First-principles data

crystal; symmetry; case; method; remark; result; observed
GeSi2N4; Pm, no. 6; +1.6% biaxial strain in the (001) plane, other dimensions held; GGA-PBE; -; "mh* (harmonic average over directions) 1.164 m₀; E(ε) − E(0) 8.566 meV atom⁻¹; average in-plane stress (σxx + σyy)/2 (tensile > 0) 7.587 GPa"; -
lanthanum aluminum scandium oxide LaAlSc2O6; P-3m1, no. 164; -; DFT-LDA; -; mh* (harmonic average over directions) 1.260 m₀; -
Ag5AsS4; Cmc21; -; GGA-PBEsol; -; mh* (harmonic average over directions) 0.907 m₀; -
In2GaAl3N6; Cm; +1.6% uniaxial strain along [010]; GGA-PBEsol; -; "mh* (harmonic average over directions) 0.484 m₀; E(ε) − E(0) 2.214 meV atom⁻¹; σ (uniaxial, tension positive) 3.708 GPa"; -
ferroelectric TaLiO3; R3c, no. 161; +1.5% uniaxial strain along [11-20]; r²SCAN; doubtful; mh* (harmonic average over directions) 2.152 m₀; -
GaAlO3; Cm; +2% uniaxial strain along [010], other dimensions held; GGA-PBE; -; "mh* (harmonic average over directions) 4.393 m₀; E(ε) − E(0) 3.993 meV atom⁻¹; σ (uniaxial, tension positive) 6.515 GPa"; -
zinc-blende InP; F-43m; -; GGA-PBE; -; mh* (harmonic average over directions) 0.127 m₀; hole mass = 0.4 m_e (averaged)
Ga4TeSe3; P3m1; at 4 GPa; GGA-PBE; -; mh* (harmonic average over directions) 0.157 m₀; -
intermetallic Zr2RhAuSn2; R3m, no. 160; -; DFT-LDA; -; mh* (harmonic average over directions) 0.563 m₀; -
GaBP2; R3m; -; DFT-LDA; doubtful: the gap is so narrow that the bands may be inverted; mh* (harmonic average over directions) 0.254 m₀; -
Li2TaNbO6; R-3; +2% uniaxial strain along [1-100], other dimensions held; PW91; doubtful; mh* (harmonic average over directions) 1.832 m₀; -
ScInGe2Al2O8; Pm, no. 6; at 3 GPa; r²SCAN; doubtful; mh* (harmonic average over directions) 3.120 m₀; -
ordered W0.5Mo0.5S1.5Se0.5; P3m1, no. 156; -1.2% biaxial strain in the (0001) plane; DFT-LDA; -; mh* (harmonic average over directions) 0.794 m₀; -
ZrS2; P21/c; -; GFN1-xTB (tight binding); -; mh* (harmonic average over directions) 0.745 m₀; -
barium titanium tin oxide Ba3Ti2SnO9; Cmmm, no. 65; +2.4% uniaxial strain along [100], other dimensions held; GGA-PBE; doubtful; mh* (harmonic average over directions) 1.276 m₀; -
GeSiN2O; Cc, no. 9; +1% biaxial strain in the (100) plane; GGA-PBE; doubtful; mh* (harmonic average over directions) 5.657 m₀; -
2H-WSSe; -; +2% biaxial strain in the (0001) plane, other dimensions held; r²SCAN; -; mh* (harmonic average over directions) 0.625 m₀; -
ordered GeS0.25Se0.25Te0.5; -; sheet, +3% biaxial strain in its plane; GGA-PBE; -; mh* (harmonic average over directions) 0.340 m₀; -
magnesium hafnium nitride Mg4HfN4; P-43m, no. 215; -; revPBE; -; mh* (harmonic average over directions) 1.242 m₀; -
lead zirconium oxide Pb3Zr2O7; I4/mmm, no. 139; -; GGA-PBE; -; mh* (harmonic average over directions) 0.572 m₀; -
Sr2ZrSnO6; P4/m; -; GGA-PBEsol; -; mh* (harmonic average over directions) 1.125 m₀; -
ScBN2; R3m; -; r²SCAN; doubtful; mh* (harmonic average over directions) 0.723 m₀; -
W2Mo2Se7Te; P3m1; +3% biaxial strain in the (0001) plane, other dimensions held; GFN1-xTB (tight binding); -; "mh* (harmonic average over directions) 0.690 m₀; E(ε) − E(0) 17.85 meV atom⁻¹; average in-plane stress (σxx + σyy)/2 (tensile > 0) 4.655 GPa"; -
ordered ZnTe0.75S0.25; P-43m, no. 215; -2.4% biaxial strain in the (001) plane, other dimensions held; PBE+D3(BJ); -; "mh* (harmonic average over directions) 0.219 m₀; E(ε) − E(0) 11.34 meV atom⁻¹; average in-plane stress (σxx + σyy)/2 (tensile > 0) -3.260 GPa"; -